formula  system  method  remark  intrinsic coercive field from the maximum slope of the switching path, forward [MV/cm]  backward intrinsic coercive field (maximum-slope estimate from the switching path) [MV/cm]
polar orthorhombic (Pca21) Hf$_{0.5}$Zr$_{0.5}$O$_2$ with N on 3.12% of the anion sites and compensating vacancies on 1.56% of the O sites  (001) film at -2% biaxial strain, one quasi-random Hf16Zr16O61N2 cell, uniform polarization reversal with oxygen crossing the cation planes, through Pbcm  PBEsol  the same calculation in r2SCAN+rVV10 missed its lab check; real films switch at far lower fields  19.9  19.2
polar orthorhombic (Pca21) Hf0.5Zr0.5O2  (011) film at -3% biaxial strain, one quasi-random Hf16Zr16O64 cell, uniform polarization reversal through the tetragonal structure  r²SCAN  the same calculation in r2SCAN+rVV10 missed its lab check; real films switch at far lower fields  12.1  13.2
polar orthorhombic (Pca21) Hf$_{0.75}$Zr$_{0.25}$O$_2$ with Ba on 3.12% of the cation sites and compensating vacancies on 1.56% of the O sites  stress-free, one quasi-random Hf23Zr8BaO63 cell, uniform polarization reversal with oxygen crossing the cation planes, through Pbcm  PBEsol  the same calculation in r2SCAN+rVV10 missed its lab check; real films switch at far lower fields  18.7  17.6
aluminum-substituted ZrO$_2$ in the ferroelectric o-phase (Pca21) with a cation doping level of 6.25%, a compensating vacancy concentration of 1.56% of O sites and sequential dopant filling of adjacent (001) cation layers  stress-free, Zr30Al2O63 cell, uniform polarization reversal with the polar and spacer layers swapping roles  LDA  the same calculation in r2SCAN+rVV10 missed its lab check; real films switch at far lower fields  7.2  5.6